Simulation summary

Formula & Case & Method & Remark & N$_α$ − N$_β$ on the first reactant fragment \\
\hline
pre-reaction complex of the gas-phase ligand exchange MoOCl$_3$ + AlH$_3$ → MoH(O)Cl$_2$ + AlH$_2$Cl & doublet & ωB97X-D3(BJ) & - & 0.99 \\
the transition state of the gas-phase reaction WCl5 + SiH(NH2)3 → WHCl4 + SiCl(NH2)3 & doublet path; second reactant: a molecular model of a hydride on nitride; surface modeled: silicon nitride & ωB97X-D3(BJ) & another of the model's groups binds in the highest saddle, which may lie too low & 0.98 \\